Simulation summary

compound & case & theory & remark & result \\
\hline
an isolated pair of neutral C and As atoms & lowest electronic state found, the interaction energy over the bare nuclei's repulsion & scalar-relativistic r²SCAN & not checked against measurements & interatomic screening function at 0.9 Å separation 0.0166; interatomic screening function at 1 Å separation 0.0107; interatomic screening function at 1.1 Å separation 0.00614; interatomic screening function at 1.2 Å separation 0.00283; interatomic screening function at 1.3 Å separation 0.000516; interatomic screening function at 1.4 Å separation -0.00102 \\
single gas-phase pair of neutral C and Br atoms & lowest-lying state found, rV(r)/(Z_1Z_2) in atomic units & scalar-relativistic r²SCAN & not checked against measurements & interatomic screening function at 0.9 Å separation 0.0188; interatomic screening function at 1 Å separation 0.0122; interatomic screening function at 1.1 Å separation 0.00744; interatomic screening function at 1.2 Å separation 0.00404; interatomic screening function at 1.3 Å separation 0.00170; interatomic screening function at 1.4 Å separation 0.000118 \\
single gas-phase pair of neutral Y and Sb atoms & lowest-lying state found, rV(r)/(Z_1Z_2) in atomic units & scalar-relativistic r²SCAN & not checked against measurements & interatomic screening function at 0.7 Å separation 0.0243; interatomic screening function at 0.8 Å separation 0.0167; interatomic screening function at 0.9 Å separation 0.0117; interatomic screening function at 1 Å separation 0.00847; interatomic screening function at 1.1 Å separation 0.00626; interatomic screening function at 1.2 Å separation 0.00467 \\
single gas-phase pair of neutral N and Na atoms & lowest-lying state found, rV(r)/(Z_1Z_2) in atomic units & scalar-relativistic r²SCAN & not checked against measurements & interatomic screening function at 0.07 Å separation 0.634; interatomic screening function at 0.1 Å separation 0.538; interatomic screening function at 0.125 Å separation 0.472; interatomic screening function at 0.15 Å separation 0.417; interatomic screening function at 0.2 Å separation 0.336; interatomic screening function at 0.25 Å separation 0.277 \\
single gas-phase pair of neutral Br and Tc atoms & lowest-lying state found, rV(r)/(Z_1Z_2) in atomic units & scalar-relativistic r²SCAN & not checked against measurements; r2SCAN's free Tc atom has a configuration that isn't the lowest in CCSD(T) & interatomic screening function at 1.6 Å separation 0.000760; interatomic screening function at 1.8 Å separation 0.000143; interatomic screening function at 2 Å separation -0.000170; interatomic screening function at 2.2 Å separation -0.000314 \\
single gas-phase pair of neutral Cl and Co atoms & lowest-lying state found, rV(r)/(Z_1Z_2) in atomic units & scalar-relativistic r²SCAN & not checked against measurements; r2SCAN's free Co atom has a configuration that isn't the lowest in CCSD(T) & interatomic screening function at 0.8 Å separation 0.0188; interatomic screening function at 0.9 Å separation 0.0125; interatomic screening function at 1 Å separation 0.00867; interatomic screening function at 1.1 Å separation 0.00589; interatomic screening function at 1.2 Å separation 0.00389; interatomic screening function at 1.3 Å separation 0.00241 \\
an isolated pair of neutral Ar and Te atoms & lowest electronic state found, the interaction energy over the bare nuclei's repulsion & scalar-relativistic r²SCAN & not checked against measurements & interatomic screening function at 0.25 Å separation 0.180; interatomic screening function at 0.3 Å separation 0.144; interatomic screening function at 0.35 Å separation 0.113; interatomic screening function at 0.4 Å separation 0.0908; interatomic screening function at 0.45 Å separation 0.0744; interatomic screening function at 0.5 Å separation 0.0621 \\
single gas-phase pair of neutral He and W atoms & lowest-lying state found, rV(r)/(Z_1Z_2) in atomic units & scalar-relativistic r²SCAN & not checked against measurements & interatomic screening function at 0.35 Å separation 0.111; interatomic screening function at 0.4 Å separation 0.0894; interatomic screening function at 0.45 Å separation 0.0727; interatomic screening function at 0.5 Å separation 0.0593 \\
an isolated pair of neutral Se and Pb atoms & lowest electronic state found, the interaction energy over the bare nuclei's repulsion & scalar-relativistic r²SCAN & not checked against measurements; lacks spin-orbit coupling, which matters here & interatomic screening function at 1.8 Å separation 0.000153; interatomic screening function at 2 Å separation -9.09e-05; interatomic screening function at 2.2 Å separation -0.000213 \\
single gas-phase pair of neutral In and Re atoms & lowest-lying state found, rV(r)/(Z_1Z_2) in atomic units & scalar-relativistic r²SCAN & not checked against measurements; lacks spin-orbit coupling, which matters here & interatomic screening function at 1.1 Å separation 0.00373; interatomic screening function at 1.2 Å separation 0.00267; interatomic screening function at 1.3 Å separation 0.00191; interatomic screening function at 1.4 Å separation 0.00136; interatomic screening function at 1.5 Å separation 0.000964; interatomic screening function at 1.6 Å separation 0.000678 \\
single gas-phase pair of neutral Si and I atoms & lowest-lying state found, rV(r)/(Z_1Z_2) in atomic units & scalar-relativistic r²SCAN & not checked against measurements & interatomic screening function at 0.6 Å separation 0.0463; interatomic screening function at 0.7 Å separation 0.0330; interatomic screening function at 0.8 Å separation 0.0233; interatomic screening function at 0.9 Å separation 0.0168; interatomic screening function at 1 Å separation 0.0125; interatomic screening function at 1.1 Å separation 0.00939 \\
single gas-phase pair of neutral Ar and Sb atoms & lowest-lying state found, rV(r)/(Z_1Z_2) in atomic units & scalar-relativistic r²SCAN & not checked against measurements & interatomic screening function at 0.6 Å separation 0.0443; interatomic screening function at 0.7 Å separation 0.0308; interatomic screening function at 0.8 Å separation 0.0219; interatomic screening function at 0.9 Å separation 0.0162; interatomic screening function at 1 Å separation 0.0122; interatomic screening function at 1.1 Å separation 0.00927 \\
single gas-phase pair of neutral Ga and Sb atoms & lowest-lying state found, rV(r)/(Z_1Z_2) in atomic units & scalar-relativistic r²SCAN & not checked against measurements & interatomic screening function at 1.3 Å separation 0.00244; interatomic screening function at 1.4 Å separation 0.00168; interatomic screening function at 1.5 Å separation 0.00115; interatomic screening function at 1.6 Å separation 0.000758; interatomic screening function at 1.8 Å separation 0.000276; interatomic screening function at 2 Å separation 3.75e-05 \\
an isolated pair of neutral Zr and In atoms & lowest electronic state found, the interaction energy over the bare nuclei's repulsion & scalar-relativistic r²SCAN & not checked against measurements; r2SCAN's free Zr atom has a configuration that isn't the lowest in CCSD(T) & interatomic screening function at 1.8 Å separation 0.000602; interatomic screening function at 2 Å separation 0.000265; interatomic screening function at 2.2 Å separation 4.61e-05; interatomic screening function at 2.4 Å separation -8.11e-05; interatomic screening function at 2.6 Å separation -0.000146 \\
single gas-phase pair of neutral He and Lu atoms & lowest-lying state found, rV(r)/(Z_1Z_2) in atomic units & scalar-relativistic r²SCAN & not checked against measurements & interatomic screening function at 1.4 Å separation 0.00306; interatomic screening function at 1.5 Å separation 0.00220; interatomic screening function at 1.6 Å separation 0.00160; interatomic screening function at 1.8 Å separation 0.000905; interatomic screening function at 2 Å separation 0.000583; interatomic screening function at 2.2 Å separation 0.000422 \\
single gas-phase pair of neutral C and Pt atoms & lowest-lying state found, rV(r)/(Z_1Z_2) in atomic units & scalar-relativistic r²SCAN & not checked against measurements & interatomic screening function at 0.5 Å separation 0.0536; interatomic screening function at 0.6 Å separation 0.0359; interatomic screening function at 0.7 Å separation 0.0235 \\